DFT results

When Nd2YIn3O9 [#185] is calculated with HSE06 (remark: 4f levels left out), the calculated electronic band gap is 3.59 eV. When Mo2TcSe [#129] is calculated with r2SCAN, the total magnetic moment per atom is 0.00 μ_B/atom. When ordered CaSnTe1.5Se0.5 [#11] is calculated with HSE06, the calculated electronic band gap is 0.75 eV. We ran r2SCAN on Ti2SnO6 [#162] and found that its formation enthalpy is -2.79 eV/atom. We ran r2SCAN on NaCl-type tin arsenide and found that its bulk modulus B0 is 72 GPa. We ran r2SCAN+rVV10 on PdSeS [#19] and found that its formation enthalpy is -0.32 eV/atom. When RbSr10SnSb9 [#45] is calculated with r2SCANh, the calculated electronic band gap is 1.24 eV. We ran r2SCAN on K4Pt3S5 [P63/mcm] and found that its crystallographic density Dx is 5.02 g cm⁻³, its energy relative to competing phases is 49 meV atom⁻¹ and its cohesive energy per atom is 3.91 eV/atom. We ran Boltzmann equation in r2SCAN on TlAl3Te5 [#155] (temperature: 300) and found that its r2SCAN BTE lattice thermal conductivity at room temperature, averaged over x, y and z is 0.51 W/(m K), its minimum over directions of the lattice thermal conductivity κl at room temperature from r2SCAN Boltzmann transport is 0.42 W/(m K), its ratio of largest to smallest principal lattice thermal conductivity at room temperature from the phonon Boltzmann equation at the r²SCAN level is 1.63, its mode-averaged phonon linewidth normalized by frequency at room temperature with the r2SCAN meta-GGA is 1.8 % and its off-diagonal share of κ_lat at room temperature with the r2SCAN meta-GGA is 24 %. We ran r2SCAN+rVV10 on ordered Hg0.5Cd0.25Zn0.25Se [#121] and found that its crystallographic density Dx is 6.87 g cm⁻³, its energy relative to competing phases is 20 meV atom⁻¹ and its cohesive energy per atom is 2.41 eV/atom. When LuGaO3 [#185] (temperature: 300) is calculated with r2SCAN, the lattice thermal conductivity along [001] at room temperature obtained by solving the BTE with r2SCAN force constants is 17.21 W/(m K). We ran r2SCAN+rVV10 on LiAl6Si [#166] and found that its calculated electronic band gap is 0.00 eV. When Ba4As2Se [#122] (temperature: 600, bands: hse06, carriers: holes, doping: 19) is calculated with perturbation theory (r2SCAN), the high-frequency dielectric constant used as input to AMSET is 7.6. We ran r2SCAN on the (001) surface of ScPdZn [Cmcm] and found that its surface energy σ is 1.48 J/m^2. When Zr2RuGe2 [#12] is calculated with r2SCAN, the total magnetic moment per atom is 0.00 μ_B/atom. We ran r2SCAN+U on Ag2CuO4 [#88] and found that its total magnetic moment per atom is 0.00 μ_B/atom.